Computed values

At the OFR2 level, dipotassium hexafluororhenate [P-3m1, No. 164] shows a maximum local spin moment of 2.495 Bohr magnetons.
According to TPSS, beta-oxygen (O) (pressure: 0.5 GPa) has a maximum local spin moment of 0.802 Bohr magnetons.